DFT results

compound & space group & case & functional & deformation potential Ξ of the conduction band [eV] \\
\hline
ordered Mg$_{0.5}$Zn$_{0.5}$Te & P-4m2 & - & strained cells' levels (r²SCAN, without spin-orbit coupling) & 3.9 \\
ordered Mg$_{0.5}$Hg$_{0.5}$Te & I-42d & temperature: 900, bands: hse06, carriers: electrons, doping: 19 & strained cells' levels (r²SCAN, without spin-orbit coupling) & 4.4 \\
As$_{2}$Te$_{2}$S & R-3m & - & strained cells' levels (r²SCAN, without spin-orbit coupling) & 4.9 \\
Cd2SbBr & I-42d & - & strained cells' levels (r²SCAN, without spin-orbit coupling) & 2.9 \\
Cu$_{2}$InBS$_{4}$ & I-4 & - & strained cells' levels (r²SCAN, without spin-orbit coupling) & 6.6 \\
rock-salt cadmium(II) sulfide & Fm-3m & - & strained cells' levels (r²SCAN, without spin-orbit coupling) & 3.0 \\
ordered Mg$_{0.25}$Cd$_{0.75}$Se & I-42m & - & strained cells' levels (r²SCAN, without spin-orbit coupling) & 3.7 \\
Cd3SeS2 & Cmc21 & temperature: 600, bands: hse06, carriers: electrons, doping: 19 & strained cells' levels (r²SCAN, without spin-orbit coupling) & 4.2 \\
beta-indium(II) selenide & - & - & strained cells' levels (r²SCAN, without spin-orbit coupling) & 3.7 \\
ordered MoSe$_{0.5}$S$_{1.5}$ & P3m1 & - & strained cells' levels (r²SCAN, without spin-orbit coupling) & 3.6 \\
KLaTe2 & R-3m & - & strained cells' levels (r²SCAN, without spin-orbit coupling) & 3.2 \\
In2GeS & I-42d & - & strained cells' levels (r²SCAN, without spin-orbit coupling) & 5.5 \\
tetragonal BaO2 & I4/mmm & - & strained cells' levels (r²SCAN, without spin-orbit coupling) & 1.5 \\
ordered Mg$_{0.75}$Hg$_{0.25}$Te & I-42m & temperature: 600, bands: hse06, carriers: electrons, doping: 19 & strained cells' levels (r²SCAN, without spin-orbit coupling) & 3.1 \\
magnesium tetraboride (MgB$_{4}$) & Pnma & temperature: 900, bands: hse06, carriers: electrons, doping: 19 & strained cells' levels (r²SCAN, without spin-orbit coupling) & 1.9 \\
spinel zinc indate & Fd-3m & - & strained cells' levels (r²SCAN, without spin-orbit coupling) & 5.1 \\
ordered Mg$_{0.2}$Zn$_{0.8}$Te & I-4 & temperature: 600, bands: hse06, carriers: electrons, doping: 19 & strained cells' levels (r²SCAN, without spin-orbit coupling) & 6.6 \\
tin(II) sulfide (SnS) & Pnma & - & strained cells' levels (r²SCAN, without spin-orbit coupling) & 6.2 \\
Bi$_{2}$TeS$_{2}$ & R-3m & - & strained cells' levels (r²SCAN, without spin-orbit coupling) & 3.1 \\
ordered In$_{0.125}$Ga$_{0.875}$N & Cm & - & strained cells' levels (r²SCAN, without spin-orbit coupling) & 5.9 \\
stannous tungstate (SnWO$_{4}$) & Pnna & - & strained cells' levels (r²SCAN, without spin-orbit coupling) & 3.9 \\
ordered CdSe$_{0.5}$S$_{0.5}$ & Pna2$_{1}$ & temperature: 600, bands: hse06, carriers: electrons, doping: 19 & strained cells' levels (r²SCAN, without spin-orbit coupling) & 4.1 \\
AgZn$_{2}$GaSe$_{2}$S$_{2}$ & Cm & - & strained cells' levels (r²SCAN, without spin-orbit coupling) & 5.1 \\
ZnBe$_{3}$Te$_{4}$ & I-42m & temperature: 600, bands: hse06, carriers: electrons, doping: 19 & strained cells' levels (r²SCAN, without spin-orbit coupling) & 2.2 \\